Crystal & Space group & System & Theory & Remark & Cleavage energy [J/m2] \\
\hline
BiSbTe$_3$ & No. 160 & ultrathin sheet, 1 layer & PBE+D3(BJ) & - & 0.5 \\
ZrSeTe & No. 156 & ultrathin sheet, 1 layer & LDA & - & 0.3 \\
graphite (C) & No. 194 & ultrathin sheet, 3 layers & vdW-DF-cx & - & 0.5 \\
Ga3P3H2 & R3m & sheet, 1 layer & PBE+D3(BJ) & - & 0.3 \\
ordered In$_{0.5}$Ga$_{0.5}$Se & No. 186 & ultrathin sheet, 1 layer & PBE+D3(BJ) & - & 0.3 \\
Sb2SSeTe & R3m & two-dimensional (2D) nanosheet, number of layers: 2 & r²SCAN+D4 & - & 0.3 \\
InP & No. 129 & ultrathin sheet, 1 layer & MACE-MPA-0 (machine-learned potential) & doubtful: it includes the strain energy of another functional's geometry & -0.2 \\
PbSiAs2 & R3m & sheet, 1 layer & PET-OMat-S+D3(BJ) (machine-learned potential) & - & 0.2 \\
LaTe3 & Cmcm & sheet, 2 layers & vdW-DF-C09 & doubtful & 0.6 \\
ordered Zn$_{0.75}$Cd$_{0.25}$Cl$_2$ & No. 166 & ultrathin sheet, 1 layer & LDA & - & 0.2 \\
2H-PbI2 & P-3m1 & sheet, 1 layer & r²SCAN+D3(BJ) & - & 0.2 \\
α-Bi$_2$Se$_3$ & - & ultrathin sheet, 1 layer & PET-OMat-S+D3(BJ) (machine-learned potential) & - & 0.4 \\
GeP & No. 12 & ultrathin sheet, 2 layers & r²SCAN+rVV10 & doubtful: it includes the strain energy of another functional's geometry & 0.7 \\
1T-TiTe$_2$ & No. 164 & ultrathin sheet, 1 layer & PBE+D3(BJ) & - & 0.6 \\
ordered MoSe$_{0.5}$Te$_{1.5}$ & No. 31 & ultrathin sheet, 2 layers & vdW-DF-C09 & - & 0.5 \\
CdI2-type HfS$_2$ & - & ultrathin sheet, 3 layers & SevenNet-l3i5+D3(BJ) (machine-learned potential) & - & 0.4 \\
Bi$_3$SbS$_2$Te$_4$ & No. 8 & ultrathin sheet, 1 layer & rev-vdW-DF2 & - & 0.3 \\
BiSb3Se2Te4 & Cm & sheet, 1 layer & PET-OMat-S+D3(BJ) (machine-learned potential) & - & 0.4 \\
ZrBr & R-3m & sheet, 1 layer & PBE+D3(BJ) & - & 0.3 \\
InSb$_3$SeTe$_5$ & No. 6 & ultrathin sheet, 2 layers & SevenNet-0+D3(BJ) (machine-learned potential) & - & 0.4 \\
1T-HfSe$_2$ & - & ultrathin sheet, 1 layer & LDA & - & 0.2 \\
VAsO$_5$ & No. 2 & ultrathin sheet, 2 layers & PBE+D3(BJ) & - & 0.2 \\
CdCl$_2$ & No. 166 & ultrathin sheet, 3 layers & r²SCAN+D4 & - & 0.2 \\
BP & No. 194 & ultrathin sheet, 3 layers & LDA & - & 0.2 \\
FeOCl-type TiNI & - & ultrathin sheet, 2 layers & PBE+D3(BJ) & - & 0.3 \\
monoclinic InSe & - & ultrathin sheet, 3 layers & MACE-MPA-0+D3(BJ) (machine-learned potential) & - & 0.5 \\
ordered Sb$_2$S$_{0.5}$SeTe$_{1.5}$ & No. 8 & ultrathin sheet, 3 layers & PET-OMat-S+D3(BJ) (machine-learned potential) & - & 0.4 \\
InS & P63/mmc & sheet, 4 layers & PET-MAD-S 1.6+D3(BJ) (machine-learned potential) & - & 0.3 \\
ordered Sn$_{0.5}$Ge$_{0.5}$S & No. 11 & ultrathin sheet, 2 layers & rev-vdW-DF2 & doubtful & 0.5 \\
In$_2$NCl & No. 31 & ultrathin sheet, 1 layer & PBE+D3(BJ) & - & 0.3 \\
tetradymite-type Bi$_2$Se$_2$Te & - & ultrathin sheet, 1 layer & MACE-MPA-0+D3(BJ) (machine-learned potential) & - & 0.4 \\
ordered InTe$_{0.5}$Se$_{0.5}$ & No. 156 & ultrathin sheet, 1 layer & LDA & - & 0.2 \\